Computed values

| Compound | Symmetry | Case | Theory | Formation energy [eV per atom] | measured |
|---|---|---|---|---|---|
| vacancy-ordered double perovskite Cs2SnCl6 | - | - | r2SCAN | -1.80 | - |
| Lu2O2Te | I4/mmm | - | r2SCAN | -3.15 | - |
| trigonal SrMnTeO6 | P312, trigonal | - | r2SCAN+U | -2.06 | - |
| orthorhombic K2PdSb2 | Cmcm, orthorhombic | spin polarisation off | r2SCAN | -0.59 | - |
| cubic Na6NbPS8 | F-43m, cubic | - | r2SCAN | -1.13 | - |
| YZnScO4 | R3m | - | HSE06 | -3.04 | - |
| triclinic CaPoF6 | P-1, triclinic | - | HSE06 | -2.91 | - |
| TlSr2I5 | I4/mcm | - | PBE | -1.42 | - |
| Cd3AsAt3 | Amm2 | - | r2SCAN+rVV10 | -0.34 | - |
| cubic CsRb2P | Fm-3m, cubic | - | r2SCAN | -0.27 | - |
| trigonal PdSeS | P3m1, trigonal | - | r2SCAN+rVV10 | -0.28 | - |
| hexagonal PtS2 | P6_3mc, hexagonal | - | optB86b-vdW | -0.40 | PtS2 (trigonal, P-3m1): formation enthalpy = -109 kJ/mol |
| hexagonal RbSe | P-62m, hexagonal | - | PBE | -0.94 | - |
| orthorhombic TaTcSi | Pnma, orthorhombic | - | PBE | -0.51 | - |
| hexagonal KFeP | P6_3/mmc, hexagonal | - | r2SCAN | -0.29 | - |
| cubic Nb3Ni20B6 | Fm-3m, cubic | - | r2SCAN | -0.36 | - |
| Sm2O3 | P6322 | - | r2SCAN | -3.29 | Sm2O3 (monoclinic B-type): formation enthalpy = -1823.6 kJ/mol (298.15 K) |
| triclinic Cu2BI5 | P1, triclinic | spin polarisation off | HSE06+D3 | -0.12 | - |
| Ca5NiZn2 | Fmmm | - | r2SCAN | -0.14 | - |
| hexagonal Zr3Co3Ga3H2 | P-62m, hexagonal | - | r2SCAN | -0.52 | - |
| rhombohedral Y4MnCr3O14 | R-3m, rhombohedral | - | r2SCAN+U | -2.94 | - |
| V2O5 | Pmmn | - | PBE | -2.29 | formation enthalpy = -1600 kJ/mol (298 K) |
| hexagonal EuTe | P6_3/mmc, hexagonal | - | r2SCAN+D3 | -1.91 | EuTe (Fm-3m): formation enthalpy = -389.9 kJ/mol |
| rhombohedral KOsGe2 | R-3m, rhombohedral | - | r2SCAN+rVV10 | 0.09 | - |
| tetragonal BaAu2Se2 | P4_12_12, tetragonal | - | r2SCAN+rVV10 | -0.97 | - |
| trigonal Ba3YbTa2O9 | P-3m1, trigonal | spin polarisation off | r2SCANh | -3.35 | - |
| FeRuIr | Amm2 | - | r2SCAN | -0.02 | - |
| cubic ThMgNi4 | F-43m, cubic | - | r2SCAN | -0.35 | - |
| Ac3O3I2Cl | P21/m | no spin | r2SCAN+rVV10 | -3.24 | - |
| tetragonal Zr4Ni4Si7 | I4/mmm, tetragonal | - | r2SCAN | -0.80 | - |
| rhombohedral NaVO3 | R-3c, rhombohedral | - | r2SCAN | -2.35 | NaVO3 (phase not stated): formation enthalpy = -1145 kJ/mol (monoclinic) |
| hexagonal NiRh2Sn2 | P-6m2, hexagonal | - | r2SCAN | -0.32 | - |